We ran DFT (LDA) on Co4Mn2GeSb (R-3m, rhombohedral) (ε_biax = -2% in the (0001) plane) and found that its degree of spin polarisation around EF is -30.50 %, its maximum atom-resolved spin moment is 2.949 Bohr magnetons and its direction-averaged in-plane stress σip (positive for tension) is -7.883 GPa.